Simulation summary

BaPd2In in R-3m by r²SCAN → Bader volume averaged over Ba sites 29.2 Å³, Bader volume averaged over Pd sites 25.3 Å³, Bader volume averaged over In sites 24.1 Å³
ScZr3Ru4 in R-3m by r²SCAN → Sc 3d contribution to N(EF) in states per eV per Sc atom 0.15, Zr 4d contribution to N(EF) in states per eV per Zr atom 0.21, Ru 4d contribution to N(EF) in states per eV per Ru atom 0.17
BaAgSn in P6_3/mmc by r²SCAN → plasma frequency 3.56 eV, square root of the mean-square Fermi velocity 3.80 ×10⁵ m/s, ρ0 × λ 19.2 ×10⁻¹⁶ Ω m², ħω_p,min 1.56 eV, max. plasma freq. 4.22 eV, ρλ product along the best axis 14.2 ×10⁻¹⁶ Ω m²
MgAg2ZnIn in P3m1 by r²SCAN → electron occupation of the 4d subshell per silver atom 9.8, band center ε_4d − EF of occupied Ag states -5.54 eV, electron occupation of the 3d subshell per zinc atom 10, band center ε_3d − EF of occupied Zn states -7.46 eV, electron occupation of the 5s subshell per indium atom 1.5, band center ε_5s − EF of occupied In states -5.67 eV
NiPt5 in C2/m by r²SCAN → size of the spin moment per nickel atom with spin-orbit interaction included 1.19 μB, size of the spin moment per platinum atom with spin-orbit interaction included 0.22 μB, total spin magnetization with SOC 2.22 μB per formula unit
Ba6Ni7F26 in Immm by r2SCAN+U shifted to the HSE06 gap → RI at 589 nm (along a) 1.58, refractive index at 589 nm for light polarized along b 1.57, refractive index at 589 nm for light polarized along c 1.57
La2RhIrB2N2 in P-4m2 by r²SCAN → compression modulus 184 GPa
Y6Zn2S3 in C2/m by r²SCAN → ΔHf -1.3 eV per atom
AlCr3O6 in P-3m1 by r2SCAN+U → E_above_hull 80 meV/atom, density ρ 4.49 g/cc
Cs3BaSr2Cl9 in P-3m1 by r2SCAN+rVV10 → me* 0.47 mₑ
MgPd3B in C2 by r²SCAN → (ρλ)_max (worst transport axis) 29.2 ×10⁻¹⁶ Ω m²
Sc2Ni3Al in P63/mmc by r²SCAN → magnitude of e²qQ/h at the Ni site 7.23 MHz, highest NQR transition frequency for Ni 3.61 MHz, zz component of the Al electric-field-gradient tensor in its principal axis system -1.02 ×10²¹ V/m², asymmetry parameter η of the Al EFG tensor 0.00, magnitude of e²qQ/h at the Al site 3.61 MHz, highest NQR transition frequency for Al 1.08 MHz
Ba2La4CuPtO10 in Cmmm by r2SCAN shifted to the HSE06 gap → RI at 589 nm (along a) 2.16, refractive index at 589 nm for light polarized along b 2.14, refractive index at 589 nm for light polarized along c 2.18
Ir2Zn6Ga in C2/m by r²SCAN → Bader volume averaged over Ir sites 19.6 Å³, Bader volume averaged over Zn sites 12.3 Å³, Bader volume averaged over Ga sites 11.5 Å³
NbIr in P2_1/m by r²SCAN → CIE 1976 lightness 78, CIELAB a* 0.00, CIELAB b* -1, CIE 1976 a,b chroma 1
Rb2TlFeCl6 in R-3m by r2SCAN+U+rVV10 → electron DOS effective mass 29 mₑ, 300 K effective density of conduction-band states NC 3.9e+21 cm^-3, separation between the lowest conduction band and the next one of the same spin 0.00 eV, hole effective mass 0.61 mₑ, hole density-of-states effective mass 1.3 mₑ, Nv at room temperature 3.7e+19 cm^-3